| Compound | Space group | System | Method | Remark | Result |
|---|---|---|---|---|---|
| Ti3NbSi8 | Cm | - | PET-OMat-S (machine-learned potential) | - | volume 15 Å³/atom |
| TiPd2Ir | Fm-3m | - | PBEsol | - | lowest optical phonon at the zone centre (negative if imaginary) 107.9 cm⁻¹ |
| HfGeSi2O8 | C2 | - | LDA | doubtful: it includes the strain energy of another functional's geometry | formation energy -2.8 eV/atom |
| Cu2CdSn | P-6m2 | (11-20) in-plane biaxial strain of +2.4% | PBEsol | - | density of states within about 0.2 eV of the Fermi level 0.461 states/eV per atom; mean Fermi velocity 9.444 10⁵ m/s; mean in-plane stress, positive in tension 0.937 GPa |